DFT results

Ca-site-substituted CaTiO3 in the perovskite structure (1 Pb per 8 f.u.), stress-free, space group Pm
functional: r2SCAN+rVV10
remark: not checked against measurements
mean bond length of Ca: 2.486 Å
shortest bond of Ca: 2.332 Å
effective coordination number of Ca: 7.9
largest displacement of Ca from its ideal site: 0.28 Å
mean bond length of Pb: 2.626 Å
shortest bond of Pb: 2.441 Å